crystal; symmetry; case; functional; remark; surface energy [J/m²]
ScO; R-3m, rhombohedral; (11-20) surface, 4.9 Å film; HISS; doubtful: it includes the strain energy of another functional's geometry; 1.3
Cd5S4Te; I-4m2; (100) surface, 4.2 Å film; HSE; -; 0.3
Cu2SrSiS4; I-42m, tetragonal; (1 0 0) surface, 9.2 Å film; GGA-PBEsol; -; 0.4
ZnHgBe2Se4; Cm, monoclinic; (0 1 0) surface, 5.8 Å film; GGA-PBEsol; -; 0.3
ZnInNO; Pmc21; (010) surface, 5.8 Å film; r²SCAN+D4; doubtful: the cells may differ in a second way, such as a distortion that only some of them made, so their differences needn't come from the stated change; 0.8
Co3Zr2Hf; P-3m1, trigonal; (10-10) surface, 7.7 Å film; r²SCAN; doubtful; 2.3
FeSc2Mg; P4/mmm, tetragonal; (1 1 0) surface, 6.6 Å film; MACE-MPA-0 (machine-learned potential); -; 1.2
La3CrAl3Ge2; P-62m; (10-10) surface, 18.6 Å film; rMS-RPBEl; doubtful: it includes the strain energy of another functional's geometry; 1.0